DFT results

Formula, Case, Theory, Remark, Result
AbA BcB CaC AbA BcB CaC AbA BcB-stacked 8-layer WSe2, "sites lettered from the bottom, anions in capitals", HSE06 on r2SCAN+rVV10 geometries, not checked against measurements, "layer-resolved VBM weight (layer 6, numbered bottom to top) 31 %; layer-resolved VBM weight (layer 7, numbered bottom to top) 41 %; layer-resolved VBM weight (layer 8, numbered bottom to top) 14 %; energy of the conduction band bottom at 0.56 of the Γ-to-K line with the top-side vacuum level set to zero -3.840 eV; contribution of layer 1 from the bottom to the conduction band minimum 21 %; contribution of layer 2 from the bottom to the conduction band minimum 36 %"
7-layer stack of H-MoTe2 in AbA BcB CaC AbA BcB CaC AbA stacking, "sites lettered from the bottom, anions in capitals", HSE06 on r2SCAN+rVV10 geometries, not checked against measurements, "layer-resolved VBM weight (layer 6, numbered bottom to top) 1 %; layer-resolved VBM weight (layer 7, numbered bottom to top) 99 %; energy of the conduction band bottom at 0.60 of the Γ-to-K line with the top-side vacuum level set to zero -4.036 eV; contribution of layer 1 from the bottom to the conduction band minimum 27 %; contribution of layer 2 from the bottom to the conduction band minimum 40 %; contribution of layer 3 from the bottom to the conduction band minimum 23 %"
a 7-layer stack of BN in Ab Bc Ca Ab Bc Ca Ab stacking, "sites lettered from the bottom, anions in capitals", rev-vdW-DF2 with spin-orbit coupling, not checked against measurements, "layer-resolved VBM weight (layer 6, numbered bottom to top) 0.00 %; layer-resolved VBM weight (layer 7, numbered bottom to top) 0.00 %; E_CBM(M) − E_vac (top side) -1.607 eV; contribution of layer 1 from the bottom to the conduction band minimum 0.00 %; contribution of layer 2 from the bottom to the conduction band minimum 0.00 %; contribution of layer 3 from the bottom to the conduction band minimum 2 %"